DFT results

Q: What does LDA give for the tetragonal IrNi4(100) surface (I4/m, tetragonal) (8.4 Å film) (remark: doubtful: the smearing may have much effect on the result)?
A: The net magnetization is 0.41 μB/atom.

Task: estimate the HSE06 result for triclinic Co4Pd5PtNi2 (P1, triclinic).
Answer: net magnetization 1.03 μB/atom

Task: estimate the HSEsol result for Rh2CoRu5Ni4 (Cm).
Answer: net magnetization 0.91 μB/atom

Task: estimate the TPSS result for triclinic Mg2ZnCoF8 (P-1, triclinic).
Answer: net magnetization 0.25 μB/atom

Task: estimate the HSE06 result for the monoclinic Pt6Ni5Al(100) surface (C2/m, monoclinic) (6.5 Å film).
Answer: net magnetization 0.66 μB/atom

Q: What does HSE06 give for the tetragonal MoSn2O6(001) surface (P42/mnm, tetragonal) (9.7 Å film)?
A: The net magnetization is 0.00 μB/atom.

Q: What does HSE06 give for the (010) surface of Cs4RhO4 (C2/m) (13.2 Å film)?
A: The net magnetization is 0.33 μB/atom.

As measured, Fe0.2Co0.8 (alloy) has a saturation moment per atom of 1.95 μB.
Task: estimate the r2SCAN result for rhombohedral FeCo4 (R-3m, rhombohedral).
Answer: net magnetization 2.05 μB/atom

Task: estimate the HSE06 result for Rh2AgCu3 (P4/mmm).
Answer: net magnetization 0.39 μB/atom

Q: What does HSE06 give for the (11-20) surface of Cr2SbTe6 (P-31m) (14.0 Å film) (remark: not the ground state)?
A: The net magnetization is 0.53 μB/atom.

Q: What does r2SCAN give for the trigonal FeCo4Ni(11-20) surface (P3m1, trigonal) (4.9 Å film) (remark: doubtful: the cells may differ in a second way, such as a distortion that only some of them made, so their differences needn't come from the stated change)?
A: The net magnetization is 1.91 μB/atom.

Q: What does r2SCAN give for the tetragonal Sc2FePt(110) surface (P4/mmm, tetragonal) (9.0 Å film)?
A: The net magnetization is 0.50 μB/atom.

Q: What does HSE06 give for the monoclinic HfZr2Cr2N5(100) surface (C2/m, monoclinic) (10.4 Å film)?
A: The net magnetization is 0.61 μB/atom.

Task: estimate the HSE06 result for a nanosheet of monoclinic NbFeS5 (P21/m, monoclinic) (2 layers) (remark: doubtful: the cells may be in different spin or electronic states, so their differences needn't come from the stated change).
Answer: net magnetization 0.21 μB/atom

Task: estimate the HSE06 result for rhombohedral CoCuAl3 (R3m, rhombohedral).
Answer: net magnetization 0.37 μB/atom

Task: estimate the PBEsol result for tetragonal PrZnSbO (P4/nmm, tetragonal).
Answer: net magnetization 0.50 μB/atom